DFT results

Formula & Space group & Theory & Result \\
\hline
HfTi3As2 & I4mm & r²SCAN & D_calc 7.86 g/cm³; ΔE vs. competing phases 16 meV per atom; cohesive energy (E_coh) 5.31 eV per atom; DOS at the Fermi level 0.50 per eV per atom \\
NaZr2VF11 & C2/m & r²SCAN+U & D_calc 3.55 g/cm³; ΔE vs. competing phases -6 meV per atom \\